Simulation summary

Within r2SCAN, Ga₄Pt₄Sr₃ (space group I-43m, cubic) is found to have a DOS at EF with SOC of 0.31 per eV per atom.

Within r2SCAN, AlGa₄Pt₃La₂ (space group P-4m2, tetragonal) is found to have a DOS at EF with SOC of 0.56 per eV per atom.

Pd₂Ba₂Sb (space group C2/c, monoclinic) was studied in r2SCAN+rVV10, where its DOS at EF with SOC equals 0.52 per eV per atom.

Bi₂PdMg₆ (space group P-62m, hexagonal) was studied in r2SCAN, where its DOS at EF with SOC equals 0.48 per eV per atom.

Re₂Sc₃Si₄ (space group C2/c, monoclinic) was studied in r2SCAN, where its DOS at EF with SOC equals 0.41 per eV per atom.

OsSc₃C₄ (space group Immm, orthorhombic) was studied in r2SCAN, where its DOS at EF with SOC equals 0.32 per eV per atom and its E_coh (SOC) equals 6.83 eV/atom.

Sn₂CoZr₆ (space group P-62m, hexagonal) was studied in r2SCAN, where its DOS at EF with SOC equals 0.91 per eV per atom.

Within r2SCAN, Zn4TlP3 (space group R-3m) is found to have a DOS at EF with SOC of 0.08 per eV per atom.

UB₂C (space group R-3m, rhombohedral) was studied in r2SCAN, where its DOS at EF with SOC equals 0.47 per eV per atom.

Within r2SCAN, Ta3V3Rh2 (space group R32) is found to have a DOS at EF with SOC of 0.49 per eV per atom and an E_coh (SOC) of 6.21 eV/atom.

Within r2SCAN+rVV10, HfIn₃Sc₃Se₈ (space group R-3m, rhombohedral) is found to have a DOS at EF with SOC of 0.01 per eV per atom.

Within r2SCAN, Al₆PtLa₂ (space group P-3m1, trigonal) is found to have a DOS at EF with SOC of 0.52 per eV per atom and an E_coh (SOC) of 4.44 eV/atom.

IrRh₅ (space group Amm2, orthorhombic) was studied in r2SCAN, where its DOS at EF with SOC equals 1.48 per eV per atom and its E_coh (SOC) equals 5.41 eV/atom.

Al₂La₅Sb (space group I4/mcm, tetragonal) was studied in r2SCAN, where its DOS at EF with SOC equals 0.84 per eV per atom.

Within r2SCAN, Al₄IrGe (space group I4₁/amd, tetragonal) is found to have a DOS at EF with SOC of 0.27 per eV per atom.

Within r2SCAN, Ga₃Ta₄Zr₂C₃ (space group C2/c, monoclinic) is found to have a DOS at EF with SOC of 0.26 per eV per atom.

ordered LiHg₀.₂Cd₀.₈ (space group P4/mmm, tetragonal) was studied in r2SCAN, where its DOS at EF with SOC equals 0.31 per eV per atom.

Hf₃Si₂ (space group P4/mbm, tetragonal) was studied in r2SCAN, where its DOS at EF with SOC equals 0.64 per eV per atom and its E_coh (SOC) equals 6.32 eV/atom.

ZnAg₆Sb (space group P-1, triclinic) was studied in r2SCAN, where its DOS at EF with SOC equals 0.25 per eV per atom.

Pt₂Ni₄Co₃ (space group C2/m, monoclinic) was studied in r2SCAN, where its DOS at EF with SOC equals 0.89 per eV per atom and its E_coh (SOC) equals 4.78 eV/atom.

Within r2SCAN, NiSiTe (space group Pca21) is found to have a DOS at EF with SOC of 0.11 per eV per atom.

PtRhLa₄Te₂ (space group P2/m, monoclinic) was studied in r2SCAN+rVV10, where its DOS at EF with SOC equals 0.59 per eV per atom.

Zn₄Pt₅Rh (space group P4/mmm, tetragonal) was studied in r2SCAN, where its DOS at EF with SOC equals 0.39 per eV per atom and its E_coh (SOC) equals 4.16 eV/atom.

Pd₃AgTe₆ (space group R3, rhombohedral) was studied in r2SCAN+rVV10, where its DOS at EF with SOC equals 0.48 per eV per atom.